{"formula": "amorphous InGaZnO4 quenched at 3 K/ps", "case": "Ga atom (bonded to 4 O at 1.83 to 1.91 Å), quenched structure 3, no defects", "xc": "r2SCAN with semicore states", "remark": "such values missed their lab check; a learned potential made the glass", "NQCC C_Q for Ga-71 [MHz]": -11.8}